Computed values

[DD-PBE0 on HSE06 geometries] OZn, silver-fluorine pair (Ag_{Zn}–F_{O}), charge +1, spin 1/2, about Cs symmetry, nucleus: O with 3 Zn at 1.94 to 1.99 Å and 1 Ag at 2.05 Å, 2.05 Å from the atom with the most spin, mean of 2 alike: ¹⁷O A_iso = -18.3 MHz, ¹⁷O dipolar hyperfine coupling T (A∥ = a_iso + 2T) = -23.3 MHz, nuclear quadrupole coupling constant of ¹⁷O = -2.05 MHz, net spin within the atom's Voronoi cell = 0.137 electrons
[rev-vdW-DF2] H2O2* → OOH* + H* on Cp-precovered Ir(111) (1.9 Cp/nm²), 1.61 nm² cell (remark: not checked against measurements; an adsorbed state may be short-lived; the layer has a lower arrangement that the search missed): reaction energy for separately adsorbed reactants and products = -0.33 eV
[PBEsol on HSE06 geometries] alpha-Al2O3 (#167), chlorine-nitrogen pair (Cl_{O}–N_{O}), charge +1, spin 1/2, about C1 symmetry, nucleus: Al with 5 O at 1.87 to 1.99 Å and 1 N at 1.93 Å, 1.93 Å from the atom with the most spin (remark: the isotropic part lacks core polarization): ²⁷Al isotropic hyperfine coupling constant = -16.8 MHz, ²⁷Al anisotropic hyperfine constant b (A∥ = a + 2b) = 1.15 MHz
[ωB97M-V/SMD//B3LYP-D4] Si–N bond cleavage in the silicon nitride cluster model Si(NH2)F2-N(SiH3)2 by HF with HCl in aqueous solution, 3 further explicit waters, etchant at 1 mol/L, its parts already together, associative path (remark: this method missed its lab check; a structure keeps a stray imaginary mode): G_rel of the 5th TS (Si-N bond scission, T = 25 °C, referenced to separated reactants) = -58.5 kJ/mol
[a mean-field microkinetic model on RPBE//rev-vdW-DF2 (worse than guessing on published processes)] thermal ALD of RuSi on Ru/Si-terminated CsCl-type RuSi(110) from Ru3(CO)12, then SiH3N(CH3)2, doses: 10 Pa for 2 s then 100 Pa for 10 s, with 5 s purges (remark: this model missed its lab check; growth from the precursor alone may be false; the model has no sink for the precursor's carbon, so any that stays limits growth; saturation is unsure, as dense layers rebuild the surface; unlimited, CVD-like growth from an endless supply of gas, off the film's composition, with solid C favoured; not yet steady): net Ru GPC at 300 °C = 6200 atoms/nm², net Si GPC at 300 °C = 1.6 atoms/nm²
[PBEsol on r2SCAN geometries] Se2W, tungsten recoil atom, 2H polytype, bonded to 6 Se, 150-atom cell at 0 K, at r2SCAN+rVV10's lattice, kicked about 3° off the line of one of its bonds, away from that neighbour, 42° from pointing at a bonded neighbour, 47° from the c axis, on a line that passes 1.4 Å from the Se atom 3.9 Å ahead, one trajectory after a recoil of 24.8 eV (remark: not checked against measurements; run without spin, though a magnetic state lies lower): stored defect energy after relaxation = 9.46 eV
[r2SCAN-D4//ωB97X-D3(BJ)] the product complex of the gas-phase reaction Hf(CH3)2Cp2 + SiH(NH2)3 → HfH(CH3)2Cp + Si(NH2)3(cyclo[CHCHCHCHCH]), singlet; second reactant: a molecular model of a hydride on nitride; surface modeled: silicon nitride (remark: not checked against measurements): 298 K enthalpy referenced to the isolated reactants = 78.9 kJ/mol
[rev-vdW-DF2] SiO2(101) (α-cristobalite, 4.9 NH2/nm²), band of the antisymmetric N-H stretch of weakly hydrogen-bonded NH2 bonded to Si (2 modes per cell) at the reacting site after the step N-H* + HfCl4 → N-HfCl3* + HCl, 1.6 nm² cell (remark: such values missed their lab check in r2SCAN+rVV10; one of several forms of this termination; the product may have lower forms): intensity-weighted average harmonic wavenumber = 3475 1/cm
[HSE06 on r2SCAN geometries] amorphous indium gallium oxide with an atomic In:Ga ratio of 1:2, In atom (bonded to 6 O at 2.07 to 2.54 Å), defect-free, quenched sample 6 (remark: such values missed their lab check, which had only other elements; a learned potential made the glass): ¹¹⁵In NQCC (C_Q) = 301 MHz
[LAK on r2SCAN geometries] amorphous Ga2O3 (a-Ga2O3), O atom (bonded to 3 Ga; 3.54 Å from the defect) at interstitial H (charge +1; as a hydroxyl; nearest metals Ga at 2.4 Å, Ga at 2.4 Å, Ga at 2.8 Å, Ga at 3.0 Å and Ga at 3.3 Å) (remark: such values missed their lab check; a learned potential made the glass): ¹⁷O quadrupole coupling constant (C_Q) = 5.11 MHz
[ωB97M-V/SMD//B3LYP-D4] second transition state for Y–O bond cleavage by aqueous F⁻ in the Y2O3 cluster model YCl2(H2O)-OY(OH)2(H2O), 3 further explicit waters, etchant at 1 mol/L, a path on which the metal first binds the new group; at this point: Y-O breaks and H transfer: Wiberg bond order between the central Y and the leaving O = 0.15, intrinsic atomic orbital (IAO) charge on the Y center = 1.25 e, IAO charge q(O) of the leaving atom = -0.74 e
[r2SCAN] P diffusion along the (21-31) twin boundary in hcp Ru (remark: this method missed its lab check): substitutional P energy relative to the most stable P site there = 0.16 eV, excess energy of the P_Ru–V_Ru defect complex over the most favorable P state there = 1.34 eV, P interstitial(cy) energy relative to the P ground-state configuration there = 0.00 eV
[harmonic transition-state theory on RPBE//rev-vdW-DF2] reaction Co(tmeda)Cl2* → Co(tmeda)Cl* + Cl* on Co(0001), tmeda: tetramethylethylenediamine (remark: a pose with a barely broken bond is lower; the path may not begin at the reactant's pose; it probably has a faster way to split; no saddle was found on the path; further bonds break past the saddle): base-10 logarithm of the per-site reverse rate constant in s⁻¹ at 300 °C and unit coverages = 12.3
[r2SCAN] cubic Mo (#229), substitutional-interstitial W-O pair (W on the Mo site), 108-site supercell, 4.85 Å apart, sharing 1 host neighbour, O beside 6 Mo: nearest O–Mo separation = 1.94 angstrom
[rev-vdW-DF2] elementary step RuCl4* + H* → RuCl3* + HCl* on Al/Ru-terminated RuAl(110) (remark: this method puts whole depositions too far uphill): reaction energy for separately adsorbed reactants and products = 1.96 eV
[RPBE] Si substituting for Co at the coincidence interface of B20 CoSi(001) with Ti-terminated TiN(111), one antisite atom per 1.15 nm², matched at 6:15 surface cells, rotated by 0°, TiN strained by 1.5% and -2.4% (remark: not checked against measurements; an idealized interface, with no sites tried inside the TiN; the interface was relaxed in a higher electronic state): minimum segregation energy over all sites, relative to a substitutional site in bulk CoSi (negative if bound) = -1.63 eV
[r2SCAN+rVV10//rev-vdW-DF2] CH3CCH on the θ-CuAl2(101) surface terminated by Al and Cu (remark: the same calculation in rev-vdW-DF2 missed its lab check on binding energies): Gibbs adsorption energy within the harmonic approximation at 200 °C and 10 Pa = -0.83 eV, Gibbs adsorption energy within the harmonic approximation at 300 °C and 10 Pa = -0.56 eV, Gibbs adsorption energy within the harmonic approximation at 400 °C and 10 Pa = -0.30 eV
[transition-state theory on r2SCAN+rVV10] otherwise clean (10-10)-oriented InN surface, reaction GeH4(g) + NH2* → NH(GeH3)* + H2(g) (exchange with a surface group; the two bonds swap partners) at a surface In atom, a neighbouring N bears H, 1.61 nm² cell (remark: not checked against measurements; the surface rearranged as it relaxed): log10 of the gas-surface reaction rate in s⁻¹ per free site at a reactant gas pressure of 1 Torr and 400 °C = 1.2, log10 of the gas-surface reaction rate in s⁻¹ per free site at a reactant gas pressure of 1 Torr and 550 °C = 1.5, log10 of the gas-surface reaction rate in s⁻¹ per free site at a reactant gas pressure of 1 Torr and 700 °C = 1.8, log₁₀ of the first-order rate constant for crossing the barrier from an intermediate, in s⁻¹, at 400 °C = 5.6, log₁₀ of the first-order rate constant for crossing the barrier from an intermediate, in s⁻¹, at 550 °C = 7.0, log₁₀ of the first-order rate constant for crossing the barrier from an intermediate, in s⁻¹, at 700 °C = 7.9
[LAK on r2SCAN geometries] amorphous InGaZnO_x (In/Ga/Zn molar ratio 2/1/3), metal with a share of the trapped electrons at an O vacancy holding one H (charge -1; with two electrons trapped on metals) (remark: such values missed their lab check, which had only other elements; a learned potential made the glass; most sites may ionize in a larger cell; some sites aren't minima in HSE06; some sites include a lasting rearrangement of the glass; most sites are probably less stable than at charge +1): average magnitude of C_Q = e²qQ/h for ¹¹⁵In over the 4 sites with In–O coordination number 5 = 294 MHz
[r2SCAN] amorphous indium gallium oxide with an atomic In:Ga ratio of 1:5, O atom (bonded to 3 Ga; 3.58 Å from the defect) at interstitial H (charge +1; as a hydroxyl; nearest metals Ga at 2.4 Å, Ga at 2.5 Å, Ga at 2.9 Å, In at 3.0 Å and Ga at 3.1 Å) (remark: not checked against measurements; a learned potential made the glass; includes a lasting rearrangement of the glass; without the cell's charged background, about 0.2 eV higher per unit of positive charge; with the core hole its sign may differ): O 1s XPS binding energy shift (initial-state approximation) referenced to the mean of all O sites in the defect-free film = -0.10 eV, defect-induced initial-state shift in the O 1s binding energy of the same atom = 0.23 eV
[r2SCAN ΔSCF on r2SCAN+rVV10 geometries] clean (10-10) surface of β-Si3N4, surface N atom (bonded to 2 Si, and to Zn of the adsorbate; level with the adsorbate-free surface's top heavy atom; one of 2 alike) beside intact adsorbed ZnEt2, coverage 0.76 per nm² (remark: its lab check passed, but had no case like this; at best metastable, as a reacted form is lower): binding energy Eb of the nitrogen 1s level with respect to the vacuum level of the surface without adsorbates (calibrated to one measured line) = 401.48 eV, N 1s binding energy shift relative to the substrate peak = -2.04 eV, N 1s BE shift from the substrate line (initial-state part only) = -1.89 eV, final-state term of ΔEB(N 1s) relative to the substrate peak = -0.15 eV
[HSE06 on r2SCAN+rVV10 geometries] polar orthorhombic (Pca21) HfO2 with Y on 6.25% of the cation sites and Ta on 6.25% of the cation sites, (001) film at 0% biaxial strain, one quasi-random Hf28Y2Ta2O64 cell, lowest unconstrained path found for polarization reversal in 32 formula units (remark: not checked against measurements): ΔEsw (switching barrier) = 40.9 meV per formula unit
[binary-encounter-Bethe (BEB) theory on G0W0 levels//ωB97X-D3(BJ)] gaseous OPh, name: phenoxyl radical (remark: this method missed its lab check): maximum total electron-impact ionization cross section = 14.7 Å²
[r2SCAN + one-dimensional multiphonon theory with HSE06 coupling] monoclinic HfO2, interstitial nickel, net spin 1 μB at charge +1 and 0 μB at charge 0 (remark: a lower electronic state was found; one vibration describes it poorly; other routes probably dominate; such values missed their lab check badly, and real capture can be far faster): direct multiphonon electron capture cross-section at 300 K, charge state +1 = 2.5e-16 cm²
[ωB97X-D3(BJ)] the gas-phase protolysis Pt(MeCp)(CH3)3 + HBr → Pt(CH3)3Br + MeCpH, MeCpH: 1-methylcyclopentadiene: newly formed Pt–Br bond distance in product 1 = 2.46 angstrom, Mayer bond order of the first product's new platinum–bromine bond = 0.74, Hirshfeld charge of Pt in the first product = 0.49 e, new H–C bond length in the second product = 1.11 angstrom, MBO(H–C) for the new bond in the second product = 0.92
[HSE06] rutile SnO2 (P42/mnm), In on Sn's site next to interstitial H, charge +1, spin 1/2, about C1 symmetry, nucleus: Sn with 6 O at 2.05 to 2.08 Å, 4.8 Å from the atom with the most spin (remark: the isotropic part lacks core polarization): smallest-magnitude principal value of the ¹¹⁹Sn hyperfine tensor = 13.7 MHz, intermediate-magnitude principal value of the ¹¹⁹Sn hyperfine tensor = 16.3 MHz, largest-magnitude ¹¹⁹Sn A-tensor principal component = 16.4 MHz
[r2SCAN+rVV10] H-terminated Ge(111) (one H per surface Ge atom), etch step (*Ge)SiH(OH)2 + HCl(g) → *GeH + SiHCl(OH)2(g) (HCl breaking the last Si-Ge back bond), 1.25 nm² cell (remark: its k-points omit Γ, so the gap may be too wide): lowest unoccupied energy level of the slab relative to vacuum after the reaction step and removal of any gaseous product = -3.20 eV
[RPBE on r2SCAN geometries] Bi interstitial in a-Ni55W45, relaxed from the largest voids, mean over sites (remark: not checked against measurements; a learned potential made the glass; other atoms move most in some hops): saddle-point energy of the lowest-barrier hop relative to bulk Bi = 3.99 eV
[r2SCAN+rVV10] polar orthorhombic (Pca21) Hf0.5Zr0.5O2 with Er on 6.25% of the cation sites and compensating vacancies on 1.56% of the O sites, (111) film at +2% biaxial strain, one quasi-random Hf15Zr15Er2O63 cell, uniform polarization reversal with the polar and spacer layers swapping roles: average anion displacement relative to the cations = 0.484 angstrom, path-averaged effective charge of an anion = -1.95 e
[B3LYP-D4/C-PCM with no outer waters] [WO(H3SiO4)(OH)2(H2O)2](aq), distorted octahedral, doublet, ligand bound by 1 O, protonated at O ×3; ligand, in any protonation state: silicate: W–O bond distance to the ligand = 2.024 angstrom, W–O_oxo distance = 1.724 angstrom, shortest W–OH bond length = 1.953 angstrom, max. tungsten–hydroxide bond length r(W–OH) = 1.971 angstrom, shortest W–OH2 bond length = 2.177 angstrom, greatest tungsten–oxygen bond length to an aqua ligand = 2.406 angstrom
[r2SCAN+rVV10 on rescaled rev-vdW-DF2 geometries] Pd(111) slab with a single H-for-Pd substitution at 4.5 Å depth, H sits at the side of the vacancy, whose formation is included (remark: the same calculation in rev-vdW-DF2 missed its lab check on pure metals): energy to substitute H for Pd, with H from ½ H2(g) and Pd returned to Pd(s) = 0.90 eV
[r2SCAN on r2SCAN+rVV10 geometries] bare (001) surface of C54-TiSi2, C atom (bonded to 3 H and C, and to Ti of the surface; one of 2 alike) of intact adsorbed Ti(OiPr)4, coverage 0.64 per nm² (remark: the thin slab distorts; the surface is metastable, as it has a lower form): net Bader charge of the carbon atom in the ground state = -0.06 e, final-state partial charge on C from Bader analysis, including the charge of the core hole = -1.11 e, change in adsorbate Bader electron population from the ground state to the core-hole state (overestimates electron transfer) = 0.47